DFT results

1. Ga5Al2N7 [R-3m]: RPBE (remark: doubtful: it includes the strain energy of another functional's geometry) formation enthalpy -0.33 eV atom⁻¹
2. MoS4W [P-6m2], (0001) biaxial strain, ε = +1%: LDA theoretical E_g^dir 1.440 eV [expt.: unstrained Mo0.5W0.5S2 (alloy, P63/mmc): smallest direct gap = 1.86 eV (300 K, A exciton transition energy, exciton binding not added)]